Within r²SCAN, NiCuBi2 (space group P-3m1) is found to have a volume of 20 Å³ per atom.